{"compound": "BaAu₃P", "space_group": "Cmcm", "method": "r2SCAN meta-GGA", "formation energy per atom [eV atom⁻¹]": -0.6}
{"compound": "SrCa₂Ga₂Si₂", "space_group": "Immm", "method": "r2SCAN meta-GGA", "formation energy per atom [eV atom⁻¹]": -0.6}
{"compound": "La₈RhAg₂", "space_group": "C2/m", "method": "r2SCAN meta-GGA", "formation energy per atom [eV atom⁻¹]": -0.2}
{"compound": "La₈RhCu₂", "space_group": "C2/m", "method": "r2SCAN meta-GGA", "formation energy per atom [eV atom⁻¹]": -0.2}
{"compound": "Nb₂Ni₂Pt", "space_group": "P4/mbm", "method": "r2SCAN meta-GGA", "formation energy per atom [eV atom⁻¹]": -0.4}
{"compound": "Y₆ZnSn₂", "space_group": "P-62m", "method": "r2SCAN meta-GGA", "formation energy per atom [eV atom⁻¹]": -0.6}
{"compound": "Ti₂Fe₃Ge₂", "space_group": "R3m", "method": "r2SCAN meta-GGA", "formation energy per atom [eV atom⁻¹]": -0.2}
{"compound": "Ca₂LaN", "space_group": "P4/nmm", "method": "r2SCAN+rVV10", "formation energy per atom [eV atom⁻¹]": -0.8}
{"compound": "MgAg₂Au", "space_group": "P4/mmm", "method": "r2SCAN meta-GGA", "formation energy per atom [eV atom⁻¹]": -0.3}
{"compound": "LiLa₂CuO₂Te₂", "space_group": "P-4m2", "method": "r2SCAN meta-GGA", "formation energy per atom [eV atom⁻¹]": -2.3}
{"compound": "Ta₆Nb₃Ru", "space_group": "P2₁/m", "method": "r2SCAN meta-GGA", "formation energy per atom [eV atom⁻¹]": -0.1}
{"compound": "La3RhSb", "space_group": "Pnma", "method": "r2SCAN+rVV10", "formation energy per atom [eV atom⁻¹]": -1.0}
{"compound": "LaGaSn", "space_group": "Cc", "method": "r2SCAN meta-GGA", "formation energy per atom [eV atom⁻¹]": -0.8}
{"compound": "MnTa₄Se₈", "space_group": "P6₃/mmc", "method": "r2SCAN meta-GGA", "formation energy per atom [eV atom⁻¹]": -1.0}
{"compound": "AgCuSe₄", "space_group": "P2/c", "method": "r2SCAN meta-GGA", "formation energy per atom [eV atom⁻¹]": -0.1}
{"compound": "Pt3Au", "space_group": "Pm-3m", "method": "r2SCAN meta-GGA", "formation energy per atom [eV atom⁻¹]": 0.0}